Computed values

Within r2SCAN+U, AsNiO₃ (space group No. 1) is found to have a ratio of bulk to shear moduli (K/G) of 2.04, a speed of sound (longitudinal) of 5.72 km/s, a transverse acoustic velocity of 3.11 km/s, an average elastic wave velocity v_m of 3.47 km/s, a Debye temperature (Θ_D) of 452 K and a minimum lattice thermal conductivity of 1.3 W/mK.
IrK₃O₆Rb₂ (space group No. 12) was studied in DFT-r2SCAN, where its ratio of bulk to shear moduli (K/G) equals 2.01, its speed of sound (longitudinal) equals 3.69 km/s, its transverse acoustic velocity equals 2.02 km/s, its average elastic wave velocity v_m equals 2.25 km/s, its Debye temperature (Θ_D) equals 256 K and its minimum lattice thermal conductivity equals 0.63 W/mK.
ZnBeS2 (space group P-4m2) was studied in DFT-r2SCAN, where its ratio of bulk to shear moduli (K/G) equals 1.79, its speed of sound (longitudinal) equals 6.69 km/s, its transverse acoustic velocity equals 3.79 km/s, its average elastic wave velocity v_m equals 4.21 km/s, its Debye temperature (Θ_D) equals 489 K and its minimum lattice thermal conductivity equals 1.2 W/mK.
Within DFT-r2SCAN, H₁₆Mg₇Ti (space group No. 225) (remark: metallic, and in good metals electrons carry most of the heat) is found to have a ratio of bulk to shear moduli (K/G) of 1.98, a speed of sound (longitudinal) of 7.77 km/s, a transverse acoustic velocity of 4.27 km/s, an average elastic wave velocity v_m of 4.76 km/s, a Debye temperature (Θ_D) of 693 K and a minimum lattice thermal conductivity of 2.2 W/mK.
Within DFT-r2SCAN, CoPd₆V (space group No. 123) (remark: metallic, and in good metals electrons carry most of the heat) is found to have a ratio of bulk to shear moduli (K/G) of 2.84, a speed of sound (longitudinal) of 4.99 km/s, a transverse acoustic velocity of 2.44 km/s, an average elastic wave velocity v_m of 2.74 km/s, a Debye temperature (Θ_D) of 336 K and a minimum lattice thermal conductivity of 0.93 W/mK.
MoN₂Y (space group No. 62) was studied in DFT-r2SCAN (remark: metallic, and in good metals electrons carry most of the heat), where its ratio of bulk to shear moduli (K/G) equals 1.52, its speed of sound (longitudinal) equals 7.57 km/s, its transverse acoustic velocity equals 4.48 km/s, its average elastic wave velocity v_m equals 4.96 km/s, its Debye temperature (Θ_D) equals 646 K and its minimum lattice thermal conductivity equals 1.8 W/mK.
IrMgSrZn (space group No. 160) was studied in DFT-r2SCAN (remark: metallic, and in good metals electrons carry most of the heat), where its ratio of bulk to shear moduli (K/G) equals 2.50, its speed of sound (longitudinal) equals 3.66 km/s, its transverse acoustic velocity equals 1.87 km/s, its average elastic wave velocity v_m equals 2.10 km/s, its Debye temperature (Θ_D) equals 218 K and its minimum lattice thermal conductivity equals 0.50 W/mK.
Cu2ZnGeTe2S2 (space group Fmm2) was studied in DFT-r2SCAN, where its ratio of bulk to shear moduli (K/G) equals 2.19, its speed of sound (longitudinal) equals 4.40 km/s, its transverse acoustic velocity equals 2.35 km/s, its average elastic wave velocity v_m equals 2.62 km/s, its Debye temperature (Θ_D) equals 276 K and its minimum lattice thermal conductivity equals 0.63 W/mK.
Ca3Sn2S7 (space group P63) was studied in r2SCAN+rVV10, where its ratio of bulk to shear moduli (K/G) equals 2.27, its speed of sound (longitudinal) equals 4.86 km/s, its transverse acoustic velocity equals 2.56 km/s, its average elastic wave velocity v_m equals 2.87 km/s, its Debye temperature (Θ_D) equals 289 K and its minimum lattice thermal conductivity equals 0.64 W/mK.
Mg₇Sb (space group No. 225) was studied in DFT-r2SCAN (remark: metallic, and in good metals electrons carry most of the heat), where its ratio of bulk to shear moduli (K/G) equals 1.89, its speed of sound (longitudinal) equals 5.26 km/s, its transverse acoustic velocity equals 2.93 km/s, its average elastic wave velocity v_m equals 3.26 km/s, its Debye temperature (Θ_D) equals 343 K and its minimum lattice thermal conductivity equals 0.77 W/mK.
Within r2SCAN+rVV10, Ir₂Te₄Zn (space group No. 227) is found to have a ratio of bulk to shear moduli (K/G) of 2.16, a speed of sound (longitudinal) of 3.91 km/s, a transverse acoustic velocity of 2.09 km/s, an average elastic wave velocity v_m of 2.34 km/s, a Debye temperature (Θ_D) of 238 K and a minimum lattice thermal conductivity of 0.53 W/mK.
Within r2SCAN+rVV10, S₃SnZr (space group No. 11) is found to have a ratio of bulk to shear moduli (K/G) of 1.83, a speed of sound (longitudinal) of 3.70 km/s, a transverse acoustic velocity of 2.08 km/s, an average elastic wave velocity v_m of 2.31 km/s, a Debye temperature (Θ_D) of 239 K and a minimum lattice thermal conductivity of 0.53 W/mK.
Within DFT-r2SCAN, double perovskite Ca₂O₆OsSc is found to have a ratio of bulk to shear moduli (K/G) of 1.91, a speed of sound (longitudinal) of 7.15 km/s, a transverse acoustic velocity of 3.97 km/s, an average elastic wave velocity v_m of 4.42 km/s, a Debye temperature (Θ_D) of 576 K and a minimum lattice thermal conductivity of 1.6 W/mK.
Within r2SCAN+rVV10, Ba₂CdP₂ (space group No. 36) is found to have a ratio of bulk to shear moduli (K/G) of 1.72, a speed of sound (longitudinal) of 3.95 km/s, a transverse acoustic velocity of 2.26 km/s, an average elastic wave velocity v_m of 2.52 km/s, a Debye temperature (Θ_D) of 240 K and a minimum lattice thermal conductivity of 0.49 W/mK.
Pd₃Zn₄ (space group No. 71) was studied in DFT-r2SCAN (remark: metallic, and in good metals electrons carry most of the heat), where its ratio of bulk to shear moduli (K/G) equals 3.12, its speed of sound (longitudinal) equals 4.66 km/s, its transverse acoustic velocity equals 2.21 km/s, its average elastic wave velocity v_m equals 2.48 km/s, its Debye temperature (Θ_D) equals 307 K and its minimum lattice thermal conductivity equals 0.87 W/mK.
Within DFT-r2SCAN, Ge₃MgPd₄Sr₂ (space group No. 115) (remark: metallic, and in good metals electrons carry most of the heat) is found to have a ratio of bulk to shear moduli (K/G) of 3.26, a speed of sound (longitudinal) of 4.18 km/s, a transverse acoustic velocity of 1.95 km/s, an average elastic wave velocity v_m of 2.20 km/s, a Debye temperature (Θ_D) of 241 K and a minimum lattice thermal conductivity of 0.61 W/mK.